First-principles data

Within r²SCAN, VPtS2 (space group R-3m, rhombohedral) is found to have a V-site μ_spin magnitude (incl. SOC) of 0.56 μB. Within r²SCAN, Na2SrNpF8 (space group I-4m2) is found to have a Np-site μ_spin magnitude (incl. SOC) of 2.52 μB and a net spin moment with SOC of 2.88 μB per formula unit.